{"compound": "amorphous In-Ga oxide (In:Ga = 2:1)", "system": "O atom (bonded to 3 In and 1 Ga; 3.97 Å from the defect) at an O vacancy holding two H (charge 0; as two H on metals; the missing O was bonded to 2 In and 2 Ga; nearest metals In at 1.9 Å, Ga at 2.1 Å, In at 2.1 Å, Ga at 2.9 Å and Ga at 3.4 Å)", "method": "LAK on r²SCAN geometries", "remark": "such values missed their lab check; a learned potential made the glass; includes a lasting rearrangement of the glass; the sign means little, as η is near 1", "quadrupole coupling C_Q of ¹⁷O [MHz]": -1.46}